RPBE on rescaled r2SCAN geometries predicts that chlorine trapped by the niobium vacancy in niobium nitride (NbN) (P-6m2) (remark: not checked against measurements; the small cell strains the interstitial, raising its energy) has a base-10 logarithm of the number of vacancies per host atom needed to bind half of the chlorine atoms at 100 °C of -61.9, a base-10 logarithm of the number of vacancies per host atom needed to bind half of the chlorine atoms at 400 °C of -34.5 and a base-10 logarithm of the number of vacancies per host atom needed to bind half of the chlorine atoms at 800 °C of -21.8.
HSE06 hybrid DFT predicts that oxygen vacancy near the HfSiO4/Si(001) interface (0.8 Å into the amorphous HfSiO4 from interface 1, the upper (001) face of Si against HfSiO4, at a site bonded to 2 Si, Fermi level at the VBM of Si, against O2 molecules) (remark: one site in one model; a nearby site is lower; a lower state of another sort isn't counted; a lower structure may be missing; not checked against measurements) has a formation energy (q = +2) of 5.77 eV.
HSE06 hybrid DFT gives a defect pair of Ga incorporated on the In sublattice and F at an interstitial site in bixbyite indium oxide (charge 0, spin 1/2, on the In site with 6 O at a mean 2.18 Å, about C1 symmetry, nucleus: F with 2 In at 2.11 to 2.14 Å and 1 O at 2.34 Å, part of the defect, 2.34 Å from the atom with the most spin) a site spin magnetisation (Voronoi-cell integration) of 0.048 electrons, a PAW-sphere s spin population of the atom of 0.001 electrons and a p-orbital spin population in the atom's PAW sphere of 0.047 electrons.
r2SCAN meta-GGA predicts that an In atom (bonded to 5 O; 3.41 Å from the defect) at interstitial H (charge -1; as a hydroxyl; nearest metals Zn at 2.4 Å, Zn at 2.4 Å, Zn at 2.5 Å, In at 2.5 Å and In at 3.1 Å) in amorphous In-Zn-O with In:Zn = 5:1 (remark: not checked against measurements; a learned potential made the glass; metals trap two of the electrons, and in HSE06 such forms are almost never as stable as charge +1; includes a lasting rearrangement of the glass; without the cell's charged background, about 0.2 eV higher per unit of positive charge; with the core hole its sign may differ) has an initial-state In 1s core-level shift (CLS) from the mean In binding energy in the defect-free film of -0.38 eV and an initial-state ΔBE(In 1s) vs. the same atom without the defect of -0.39 eV.
r2SCAN meta-GGA predicts that a Ga atom (bonded to 5 O; to 4 O without the defect; 2.33 Å from the defect) at interstitial H (charge -1; as a hydroxyl; nearest metals Ga at 2.3 Å, Ga at 2.5 Å, In at 2.6 Å, In at 3.1 Å and In at 3.2 Å) in In-Ga-Zn oxide (amorphous, 3:2:1 metal atomic ratio) (remark: not checked against measurements; a learned potential made the glass; metals trap two of the electrons, and in HSE06 such forms are almost never as stable as charge +1; includes a lasting rearrangement of the glass; without the cell's charged background, about 0.2 eV higher per unit of positive charge; with the core hole its sign may differ) has an initial-state Ga 1s core-level shift (CLS) from the mean Ga binding energy in the defect-free film of -0.31 eV and an initial-state ΔBE(Ga 1s) vs. the same atom without the defect of -0.47 eV.
HSE06 + one-dimensional multiphonon theory predicts that a vacancy on the As sublattice in zinc-blende aluminum arsenide (μ_tot(q = 0) = 1 μB, μ_tot(q = -1) = 0 μB) (remark: one charge is never the lowest (negative U); from an extrapolated curve; other routes probably dominate; such values missed their lab check badly, and real capture can be far faster) has a direct MPE hole capture cross section at 300 K (initial charge -1) of 1.5e-20 cm², a direct MPE hole capture cross section at 150 K (initial charge -1) of 5.6e-22 cm², a direct MPE hole capture cross section at 450 K (initial charge -1) of 2e-19 cm², a nonradiative hole capture coefficient at 300 K, direct multiphonon emission, for a centre initially in charge state -1 of 1.8e-13 cm³/s and an E_a(σ_p) near 300 K, q = -1 before capture of 0.16 eV.
RPBE//rev-vdW-DF2 gives RuF5 adsorbed on Ru/Si-terminated CsCl-type RuSi(110) precovered with 7.2 CH3 per nm² (slab area 0.97 × 10⁻¹⁴ cm² per cell) (remark: the same calculation in rev-vdW-DF2 missed its lab check on clean surfaces; the surface itself rearranges; the layer rearranges into a higher form than its reference, and a lower one may exist) a binding energy to the surface (negative if bound) of -0.14 eV.
r2SCAN meta-GGA gives substitutional V on the Si site at the Si-core 90° Shockley partial in the basal plane of silicon carbide (SiC) (P63mc) (4H polytype, Burgers vector 1/3⟨1-100⟩, line along ⟨11-20⟩, glide plane (0001), core structure: glide set, with the single-period reconstruction, one defect per 12.3 Å of line) (remark: not checked against measurements) a +1/0 charge-state transition energy at the dislocation core, referenced to the bulk valence band edge of 0.80 eV, a 0/-1 charge-state transition energy at the dislocation core, referenced to the bulk valence band edge of 1.74 eV, a +1/0 charge-state transition energy in the bulk crystal, away from the dislocation, referenced to the bulk valence band edge of 0.98 eV and a 0/-1 charge-state transition energy in the bulk crystal, away from the dislocation, referenced to the bulk valence band edge of 1.76 eV.